Computed values

Tris(methylcyclopentadienyl)yttrium adsorbed on a full inhibitor layer of aniline (bound by aniline + OH* → C6H6N* + H2O; 4.2 per nm²) on a-HfO$_2$ with a surface OH coverage of 6.7 per nm² (1.19 nm² periodic slab, gas held at 10 Pa) was studied in transition-state theory on rev-vdW-DF2//r2SCAN+rVV10 (remark: not checked against measurements; one patch of a glass that a learned potential made; with estimated vibrations), where its log10 of the equilibrium fractional coverage by the intact molecule, ignoring reactions (250 °C) equals -7.8.